Hf5Ga (Cmmm), (010) surface, 19.6 Å film by SCAN+rVV10 (remark: doubtful: it includes the strain energy of another functional's geometry) => γ$_{surf}$ 2.21 J/m²
(101) Ti$_{5}$CuAl$_{4}$ surface (P4/mmm, no. 123), 11.1 Å film by EAM (force field) => γ$_{surf}$ 1.33 J/m²